With HSE06 + Boltzmann transport with a constant relaxation time, we obtain for epsilon-nickel nitride (cell and coordinates from the r²SCAN meta-GGA) (remark: the same calculation in r2SCAN missed its lab check on Hall coefficients for a constant mean free path; so anisotropic that a polycrystal's value can lie far from the mean) an initial slope dρ_H/dB of the ordinary Hall resistivity for B ∥ a at 295 K (negative if electron-like) of 1.04 ×10⁻¹⁰ m³/C, a 295 K low-field ordinary Hall coefficient (B along c, electrons negative, holes positive) of 5.00 ×10⁻¹⁰ m³/C and an ordinary R_H at 295 K (low-field limit, directional average, negative if electron-like) of 2.36 ×10⁻¹⁰ m³/C.